HSE06 predicts that a complex of a Mg atom occupying an Al lattice site and a vacancy on the O sublattice in theta-aluminum oxide (charge 0, spin 1/2, on the O site with 3 Al at a mean 1.83 Å and the Al site with 6 O at a mean 1.93 Å, about C1 symmetry, nucleus: Al with 3 O at 1.74 to 1.78 Å, with the most spin) (remark: this charge is never the stable one; the isotropic part lacks core polarization) has a principal ²⁷Al hyperfine value (smallest in size) of 498 MHz, a principal ²⁷Al hyperfine value (middle in size) of 498 MHz and a principal ²⁷Al hyperfine value (largest in size) of 591 MHz. HSE06 predicts that a complex of a Ga atom occupying an Al lattice site and a vacancy on the Al sublattice in wurtzite aluminum nitride in P6_3mc, No. 186 (charge -1, spin 1, about C1 symmetry, nucleus: Al with 4 N at 1.87 to 1.89 Å, 1.87 Å from the atom with the most spin) (remark: the isotropic part lacks core polarization) has a principal ²⁷Al hyperfine value (smallest in size) of -12.9 MHz, a principal ²⁷Al hyperfine value (middle in size) of -14.5 MHz and a principal ²⁷Al hyperfine value (largest in size) of -14.8 MHz.